Calculations on YAgS2 in C2 with r²SCAN+D3(BJ)-ATM yield an electron effective mass of 0.50 m_e. With DFT (r2SCAN), we obtain for Pb2TiRuO6 in Pm (remark: doubtful: the gap is so narrow that the bands may be inverted) an electron effective mass of 2.17 m_e. With DFT (r2SCAN), we obtain for AlGaBi2V4O16 in P1 (remark: doubtful) an electron effective mass of 2.37 m_e. Calculations on AgNi2GaF8 in Cmmm with r²SCAN+rVV10 yield an electron effective mass of 1.66 m_e. Calculations on ordered AlP0.2Sb0.8 in I-4 with DFT-PBEsol (remark: doubtful) yield an electron effective mass of 0.33 m_e. With SCAN+rVV10, we obtain for Bi2As2Se3O4 in Amm2 (remark: doubtful: the gap is so narrow that the bands may be inverted) an electron effective mass of 0.35 m_e. Calculations on Zr3GeO8 in P-43m with hybrid DFT (HSE06) yield an electron effective mass of 2.14 m_e. With optB88-vdW, we obtain for Sr3VPO8 in R3m (remark: doubtful) an electron effective mass of 5.36 m_e. With rSCAN, we obtain for YLuGe2O7 in C2 an electron effective mass of 0.43 m_e. With r²SCAN+D4, we obtain for an isolated sheet of CaSb2F12 in C2 (2-layer slab) an electron effective mass of 0.92 m_e. Calculations on Rb4I3BrF4 in Amm2 with DFT (r2SCAN) yield an electron effective mass of 0.96 m_e. With AK13, we obtain for Sc2TaNbO8 in I-4 an electron effective mass of 2.76 m_e. With MN12-L, we obtain for Cu2AlGaBr8 in C2 an electron effective mass of 0.38 m_e. Calculations on SiBiTe3 in P-31m with rev-vdW-DF2 (remark: doubtful) yield an electron effective mass of 0.19 m_e. With HSE06+D3, we obtain for CoAsO4 in C2/m an electron effective mass of 1.10 m_e. Calculations on Mg2ZrTiO6 in P21/c with optPBE-vdW (remark: doubtful) yield an electron effective mass of 1.17 m_e.